Calculated properties

| Compound | Symmetry | Case | Theory | Bulk modulus K [GPa] |
|---|---|---|---|---|
| PbBrI | F-43m, no. 216 | pressurized to 4 GPa | GGA-PBEsol | 51 |